{"compound": "hexagonal Na2PbSnO4", "space_group": "P-6m2, No. 187", "method": "rSCAN", "remark": "doubtful: it includes the strain energy of another functional's geometry", "formation energy per atom [eV atom⁻¹]": -1.4}